Simulation summary

PET-OMAD-S+D3(BJ) (machine-learned potential) run on monoclinic ZrPtS₄ (space group P2/m, monoclinic), +1.5% biaxial strain in the (100) plane finished: strain energy per atom = 3.575 meV atom⁻¹, mean in-plane stress (negative in compression) = 1.999 GPa
DFT (PBE) run on alpha-NaAlO₂, +0.5% uniaxial strain along [1-100] finished: strain energy per atom = 0.178 meV atom⁻¹, uniaxial stress (tension positive) = 1.400 GPa
WC run on WTe₂, 2D sheet, +2% biaxial strain in its plane finished: strain energy per atom = 9.848 meV atom⁻¹, avg. in-plane σ2D (tension > 0) = 2.067 N/m
PET-OMAD-S (machine-learned potential) run on tetragonal Ba₂BiSbO₆ (space group P4/mmm, tetragonal), +1.2% shear strain between [001] and [110] finished: strain energy per atom = 0.324 meV atom⁻¹, shearing stress = 0.549 GPa
MACE-MPA-0 (machine-learned potential) run on monoclinic SnSiO₄ (space group Cc, monoclinic), +5.4% shear strain between [010] and [001] finished: strain energy per atom = 2.988 meV atom⁻¹, shearing stress = 0.944 GPa
DFT (PBEsol) run on wurtzite InAs (space group P6₃mc, hexagonal), +1% biaxial strain in the (0001) plane, other dimensions held finished: strain energy per atom = 1.880 meV atom⁻¹, mean in-plane stress (negative in compression) = 1.310 GPa
SevenNet-l3i5 (machine-learned potential) run on SnGeSi2O8 (space group Pm), -2.25% biaxial strain in the (100) plane finished: strain energy per atom = 12.83 meV atom⁻¹, mean in-plane stress (negative in compression) = -9.676 GPa
DFT (PBE) run on SnSiGe2 (space group P3m1), +1.2% uniaxial strain along [11-20] finished: strain energy per atom = 1.157 meV atom⁻¹, uniaxial stress (tension positive) = 1.163 GPa
MEAM (force field) run on MnFe2 (space group Fmmm), +0.8% biaxial strain in the (010) plane finished: strain energy per atom = 1.356 meV atom⁻¹, mean in-plane stress (negative in compression) = 2.248 GPa
DFT (PBEsol) run on MgCd3Zn4O8 (space group Pm), +0.75% uniaxial strain along [001] finished: strain energy per atom = 0.248 meV atom⁻¹, uniaxial stress (tension positive) = 0.871 GPa
CHGNet 0.3.0 (machine-learned potential) run on YRh2 (space group Fd-3m), -2.25% biaxial strain in the (001) plane, other dimensions held finished: strain energy per atom = 22.55 meV atom⁻¹, mean in-plane stress (negative in compression) = -9.152 GPa
DFT (PBEsol) run on Ruddlesden–Popper Li₂SrNb₂O₇ (space group Cmcm, orthorhombic), -0.5% uniaxial strain along [010] finished: strain energy per atom = 0.230 meV atom⁻¹, uniaxial stress (tension positive) = -1.123 GPa
MACE-MPA-0 (machine-learned potential) run on orthorhombic TiTaGe₂ (space group Pmm2, orthorhombic), +2% biaxial strain in the (100) plane, other dimensions held finished: strain energy per atom = 12.41 meV atom⁻¹, mean in-plane stress (negative in compression) = 5.776 GPa
SevenNet-l3i5 (machine-learned potential) run on orthorhombic MnFePtNi (space group Pmmm, orthorhombic), +4.5% shear strain between [100] and [010] finished: strain energy per atom = 4.832 meV atom⁻¹, shearing stress = 2.763 GPa
PET-MAD-S 1.6+D3(BJ) (machine-learned potential) run on LaOBiS₂, 2D sheet, +1% biaxial strain in its plane finished: strain energy per atom = 2.114 meV atom⁻¹, avg. in-plane σ2D (tension > 0) = 2.038 N/m
PET-OMAD-S (machine-learned potential) run on orthorhombic Sr₃ZrHfTiO₉ (space group Amm2, orthorhombic), +0.75% biaxial strain in the (100) plane finished: strain energy per atom = 1.465 meV atom⁻¹, mean in-plane stress (negative in compression) = 2.357 GPa
EDIP (force field) run on zinc-blende SiC, -3% biaxial strain in the (111) plane finished: strain energy per atom = 31.04 meV atom⁻¹, mean in-plane stress (negative in compression) = -16.59 GPa
PET-OMAD-S+D3(BJ) (machine-learned potential) run on triclinic Re₃S₄Cl (space group P-1, triclinic), +3% biaxial strain in the (001) plane, other dimensions held finished: strain energy per atom = 15.38 meV atom⁻¹, mean in-plane stress (negative in compression) = 3.852 GPa
PET-MAD-S 1.6 (machine-learned potential) run on HfSSe, 2D sheet, +0.5% biaxial strain in its plane finished: strain energy per atom = 0.540 meV atom⁻¹, avg. in-plane σ2D (tension > 0) = 0.430 N/m
PET-MAD-S 1.6+D3(BJ) (machine-learned potential) run on karrooite (MgTi2O5) (space group Cmcm), +0.5% biaxial strain in the (001) plane finished: strain energy per atom = 0.636 meV atom⁻¹, mean in-plane stress (negative in compression) = 1.785 GPa
MACE-MPA-0 (machine-learned potential) run on B1 ZrN, +0.75% uniaxial strain along [001] finished: strain energy per atom = 0.882 meV atom⁻¹, uniaxial stress (tension positive) = 3.023 GPa
GFN1-xTB (tight binding) run on trigonal SiGe (space group P3m1, trigonal), +1% biaxial strain in the (10-10) plane finished: strain energy per atom = 2.093 meV atom⁻¹, mean in-plane stress (negative in compression) = 1.439 GPa
DFT (r2SCAN) run on In6Se5S, sheet, -2% uniaxial strain along a shortest lattice vector finished: strain energy per atom = 2.457 meV atom⁻¹, uniaxial membrane stress (negative in compression) = -1.151 N/m
PET-OMat-S+D3(BJ) (machine-learned potential) run on monoclinic W₄Se₇S (space group Cm, monoclinic), +1.5% shear strain between [001] and [010] finished: strain energy per atom = 1.043 meV atom⁻¹, shearing stress = 1.137 GPa